First-principles data

With rev-vdW-DF2, we obtain for atomic H adsorbed on Ir(111) precovered with 5.0 O per nm² (1.61 nm² cell) a total net Bader charge summed over the adsorbate atoms of -0.05 e, a ΔWF on adsorption of 0.01 eV and a highest harmonic vibrational frequency of the adsorbate of 2123 cm⁻¹.